Simulation summary

Q: What does r2SCAN+rVV10//rev-vdW-DF2 give for the dissociation step *CC(C)O → *CCO + *C on the (101̄5) facet of Ru (remark: not checked against measurements)?
A: The reaction energy relative to isolated adsorbed species, without coadsorbate interactions is -0.67 eV.

Q: What does RPBE//rev-vdW-DF2 give for the dissociation step *Mo(CO)₅ → *Mo(CO)₄ + *CO on the (321) facet of Mo (remark: this method puts whole depositions too far uphill)?
A: The reaction energy relative to isolated adsorbed species, without coadsorbate interactions is -1.04 eV.